DFT results

A 2D sheet of SnNb3Se2S6 (under an in-plane biaxial strain of +1.5%) was studied in GFN1-xTB (tight binding), where its calculated energy gap equals 0.00 eV.
Within MACE-MPA-0 (machine-learned potential), NiPdPtFe (space group No. 47) (remark: without LO-TO splitting) is found to have a highest optical phonon frequency at Γ of 214 cm^-1.